Calculated properties

Mg2GeSiN4 (space group P21), C substituting for N (site 4 of 4), 1 in 16 / MACE-MPA-0 (machine-learned potential) / substitution energy E$_{sub}$ 3.02 eV
ordered Ga$_{0.75}$Al$_{0.25}$P$_{0.75}$As$_{0.25}$ (space group P3m1), neutral Al-site vacancy (V$_{\mathrm{Al}}$), supercell size: 32 atoms / LDA (remark: doubtful: the moment doesn't fit the electron count, so bands are partly filled on this k-mesh) / theoretical largest energy gap near the Fermi level 0.758 eV / theoretical HOMO-LUMO gap 0.000 eV
(100)-oriented ordered Ga$_{0.2}$Al$_{0.8}$As surface (space group I$\bar{4}$), 9.0 Å thick / HSE06 / electron affinity (EA) 4.21 eV
Sn3SSe5 (space group Cm), sheet, 4 layers / PBE+D3(BJ) (remark: doubtful) / electron affinity (EA) 5.19 eV
ordered In$_{0.5}$Ga$_{0.5}$S (space group P6$_{3}$mc), Si incorporated on the Ga sublattice (Si$_{\mathrm{Ga}}$), 25% Si doping, +1.5% biaxial strain in the (0001) plane / MS2 / theoretical largest energy gap near the Fermi level 0.270 eV / theoretical HOMO-LUMO gap 0.000 eV
(001)-oriented magnesium oxide surface (space group Pm$\bar{3}$n), 6.6 Å thick / GGA-PBE / surface energy 2.19 J m⁻² [measured: MgO (rock-salt, Fm-3m): surface energy = 1.2 J/m² ((001) face)]
InAuCuSb (space group P3m1), (11-20) surface, 8.6 Å film / LDA / E$_{vac}$ − E$_{F}$ 4.77 eV
GaAlO3 (space group R-3) / WC (remark: doubtful: it includes the strain energy of another functional's geometry) / formation energy from the elements -2.49 eV/atom